First-principles data

Within r2SCAN, Ba2MgGa4Ge3 in P-4m2 is found to have a Ba 5d partial density of states at the Fermi level per eV per Ba atom of 0.33, a Ga 4s partial density of states at the Fermi level per eV per Ga atom of 0.10, a Ga 4p partial density of states at the Fermi level per eV per Ga atom of 0.32, a Ge 4s partial density of states at the Fermi level per eV per Ge atom of 0.084 and a Ge 4p partial density of states at the Fermi level per eV per Ge atom of 0.21.